{"formula": "Sn2GeSi5", "sg": "Cmm2", "xc": "DFT (r2SCAN)", "hole effective mass (harmonic mean over directions) [m₀]": 0.159}
{"formula": "SrCaO4", "sg": "C2", "xc": "vdW-DF2", "hole effective mass (harmonic mean over directions) [m₀]": 1.656}
{"formula": "MgHfIrTl", "sg": "F-43m", "xc": "DFT (PBEsol)", "hole effective mass (harmonic mean over directions) [m₀]": 0.471, "Hill-averaged shear modulus G_H [GPa]": 30.77, "Young's modulus (Voigt–Reuss–Hill average) [GPa]": 86.16, "C11 [GPa]": 150.1, "C12 [GPa]": 140.2}
{"formula": "GeSiS4", "sg": "I-4", "xc": "DFT (r2SCAN)", "hole effective mass (harmonic mean over directions) [m₀]": 1.214}
{"formula": "SnMgSeTe", "sg": "P6_3mc", "xc": "r2SCAN+rVV10", "hole effective mass (harmonic mean over directions) [m₀]": 0.465}
{"formula": "SrCa2Cd3O6", "sg": "C2/m", "xc": "r2SCAN+rVV10", "remark": "doubtful", "hole effective mass (harmonic mean over directions) [m₀]": 0.993}
{"formula": "BaLaCuSe3", "sg": "Cmcm", "xc": "r2SCAN+D3(BJ)", "hole effective mass (harmonic mean over directions) [m₀]": 0.630}
{"formula": "CaMgC4", "sg": "Cmmm", "xc": "SCAN", "hole effective mass (harmonic mean over directions) [m₀]": 1.398}
{"formula": "BaTaNO2", "sg": "P4mm", "xc": "DFT (PBEsol)", "hole effective mass (harmonic mean over directions) [m₀]": 0.488, "Hill-averaged shear modulus G_H [GPa]": 98.40, "Young's modulus (Voigt–Reuss–Hill average) [GPa]": 242.4, "C11 [GPa]": 366.3, "C12 [GPa]": 111.3, "C13 [GPa]": 94.61}
{"formula": "K4SeSO6", "sg": "P3m1", "xc": "DFT (r2SCAN)", "remark": "doubtful", "hole effective mass (harmonic mean over directions) [m₀]": 6.975}
{"formula": "Au2ZnGeTe4", "sg": "I-4", "xc": "HISS+SOC", "remark": "doubtful: the gap is so narrow that the bands may be inverted", "hole effective mass (harmonic mean over directions) [m₀]": 0.047}
{"formula": "Si2Se3S", "sg": "C2", "xc": "DFT (r2SCAN)", "hole effective mass (harmonic mean over directions) [m₀]": 1.018, "Hill-averaged shear modulus G_H [GPa]": 18.38, "Young's modulus (Voigt–Reuss–Hill average) [GPa]": 44.58, "frequency of the highest optical mode at Γ in the computed cell [1/cm]": 503.1, "energy of mixing ΔE_mix (reference states: SiS2 and SiSe2, both in space group I-42d) [meV/atom]": 5.441, "isotropic Poisson ratio (VRH)": 0.213}
{"formula": "SrAl2SnO6", "sg": "R-3", "xc": "r2SCAN+D3(BJ)", "hole effective mass (harmonic mean over directions) [m₀]": 1.888, "frequency of the highest optical mode at Γ in the computed cell [1/cm]": 654.0}
{"formula": "CdMgZn2Te4", "sg": "I-4", "xc": "DFT (PBEsol)", "hole effective mass (harmonic mean over directions) [m₀]": 0.225, "Hill-averaged shear modulus G_H [GPa]": 17.30, "Young's modulus (Voigt–Reuss–Hill average) [GPa]": 45.89, "C11 [GPa]": 59.41, "C12 [GPa]": 36.87}
{"formula": "CsLaSeTe", "sg": "R3m", "xc": "MS-B86bl", "hole effective mass (harmonic mean over directions) [m₀]": 0.649}
{"formula": "Cd2Hg2SSeTe2", "sg": "Amm2", "xc": "hybrid DFT (HSE06)", "hole effective mass (harmonic mean over directions) [m₀]": 0.137, "energy of mixing ΔE_mix (reference states: Hg4SSeTe2 and Cd4SSeTe2, both in space group Amm2) [meV/atom]": 0.328}
{"formula": "HgAsOSe", "sg": "C2", "xc": "TM", "hole effective mass (harmonic mean over directions) [m₀]": 0.862}
{"formula": "K2ThSnSe2S2", "sg": "P2/m", "xc": "WC", "remark": "doubtful", "hole effective mass (harmonic mean over directions) [m₀]": 0.510}
{"formula": "Y2C3N6", "sg": "C2/m", "xc": "SG4", "remark": "doubtful", "hole effective mass (harmonic mean over directions) [m₀]": 1.537}
{"formula": "ScVO4", "sg": "C2/m", "xc": "DFT (r2SCAN)", "remark": "doubtful: two programs disagree under PBEsol", "hole effective mass (harmonic mean over directions) [m₀]": 2.935}
{"formula": "FrInO2", "sg": "I-42d", "xc": "DFT-LDA", "hole effective mass (harmonic mean over directions) [m₀]": 3.014}
{"formula": "MgCd3SeTe3", "sg": "Cm", "xc": "AM05", "hole effective mass (harmonic mean over directions) [m₀]": 0.271}
{"formula": "RbLi2Sb", "sg": "Amm2", "xc": "DFT (PBEsol)", "remark": "doubtful", "hole effective mass (harmonic mean over directions) [m₀]": 0.426}
{"formula": "CdZn2Se2Te", "sg": "P3m1", "xc": "DFT (r2SCAN)", "hole effective mass (harmonic mean over directions) [m₀]": 0.222}
{"formula": "ScSi2TaO8", "sg": "I-4", "xc": "r2SCAN-L", "hole effective mass (harmonic mean over directions) [m₀]": 1.577}
{"formula": "Ba3La2Y2O9", "sg": "R3", "xc": "DFT (r2SCAN)", "hole effective mass (harmonic mean over directions) [m₀]": 1.366, "frequency of the highest optical mode at Γ in the computed cell [1/cm]": 628.0, "energy of mixing ΔE_mix (reference states: Ba3Y4O9 and Ba3La4O9, both in space group R3) [meV/atom]": -5.575}
{"formula": "Ca2SnTe3", "sg": "Immm", "xc": "DFT (PBEsol)", "remark": "doubtful", "hole effective mass (harmonic mean over directions) [m₀]": 0.299}
{"formula": "LiCuInAlTe4", "sg": "I-4", "xc": "DFT (PBEsol)", "hole effective mass (harmonic mean over directions) [m₀]": 0.405, "Hill-averaged shear modulus G_H [GPa]": 16.15, "Young's modulus (Voigt–Reuss–Hill average) [GPa]": 42.62, "C11 [GPa]": 52.65, "C12 [GPa]": 32.39, "C13 [GPa]": 32.04}
{"formula": "Cs4Cu4Te3Se", "sg": "Cm", "xc": "DFT (r2SCAN)", "remark": "doubtful", "hole effective mass (harmonic mean over directions) [m₀]": 0.612}
{"formula": "Pb5S4Te", "sg": "P3m1", "xc": "DFT (r2SCAN)", "hole effective mass (harmonic mean over directions) [m₀]": 0.716}
{"formula": "monoclinic RbCN", "xc": "DFT (PBEsol)", "hole effective mass (harmonic mean over directions) [m₀]": 2.087, "Hill-averaged shear modulus G_H [GPa]": 2.15, "Young's modulus (Voigt–Reuss–Hill average) [GPa]": 5.99, "frequency of the highest optical mode at Γ in the computed cell [1/cm]": 2117, "isotropic Poisson ratio (VRH)": 0.395, "speed of sound (longitudinal, polycrystalline) [km/s]": 2.283}
{"formula": "ZrP2O6F2", "sg": "P-3m1", "xc": "HSE06+D3(BJ)", "remark": "doubtful", "hole effective mass (harmonic mean over directions) [m₀]": 2.109}